GGA-PBEsol run on Rb4OSe (P4/mmm) (remark: doubtful) finished: hole mass (harmonic mean over directions) = 3.391 m_e
DFT-LDA run on CdZrO3 (cadmium zirconate) (Pnma) (remark: doubtful) finished: hole mass (harmonic mean over directions) = 4.348 m_e
GGA-PBEsol run on AgMgRbTe2 (I-4m2) (remark: doubtful: two programs disagree under PBEsol) finished: hole mass (harmonic mean over directions) = 0.881 m_e
r²SCAN run on CdBeSi2P4 (I-4) finished: hole mass (harmonic mean over directions) = 0.322 m_e, highest zone-centre vibration of the computed cell = 519.1 cm⁻¹
GGA-PBEsol run on Sn2BaO3 (C2/c) finished: hole mass (harmonic mean over directions) = 0.728 m_e, shear modulus (Hill average) = 18.22 GPa, Young's modulus (Hill average) = 47.98 GPa, Poisson's ratio (Hill average) = 0.317, longitudinal speed of sound in a polycrystal = 3.431 km/s
GGA-PBEsol run on SnZnAu2S3Se (P1) (remark: doubtful) finished: hole mass (harmonic mean over directions) = 0.942 m_e
rev-vdW-DF2 run on Ca4Sr2TeSe4S (C2) finished: hole mass (harmonic mean over directions) = 0.426 m_e
r²SCAN+D4 run on Zn4AsPN6 (Cm) finished: hole mass (harmonic mean over directions) = 0.865 m_e, highest zone-centre vibration of the computed cell = 960.5 cm⁻¹, energy of mixing from Zn2PN3 and Zn2AsN3 in the Cmc21 structure = 3.867 meV/atom